Simulation summary

formula & symmetry & case & method & remark & surface formation energy [J m⁻²] \\
\hline
IrCo8 & I4/mmm & (001) surface, 7.0 Å film & r2SCAN meta-GGA & - & 2.46 \\
tetragonal BeCdSn2As4(100) surface & I-4 & 8.7 Å thick & DFT (PBEsol) & - & 0.75 \\
rhombohedral V2AlC(11-20) surface & R3m & 8.6 Å thick & HSE06 hybrid DFT & doubtful: it includes the strain energy of another functional's geometry & 2.94 \\
monoclinic Zr2CoSi2(010) surface & C2/m & 7.7 Å thick & PET-OMat-S (machine-learned potential) & - & 2.21 \\
tetragonal Sc2GaSn3(101) surface & I41/amd & 8.2 Å thick & PET-MAD-S 1.6 (machine-learned potential) & - & 1.05 \\
Hf5CN4 & C2/m & (110) surface, 9.1 Å film & SevenNet-l3i5 (machine-learned potential) & - & 2.28 \\
tetragonal Pb5Se4Te(001) surface & I4/mmm & 15.4 Å thick & r2SCAN meta-GGA & - & 0.23 \\
MgY2S3 & I4/mmm & (100) surface, 7.6 Å film & vdW-DF3-opt2 & doubtful: it includes the strain energy of another functional's geometry & 1.23 \\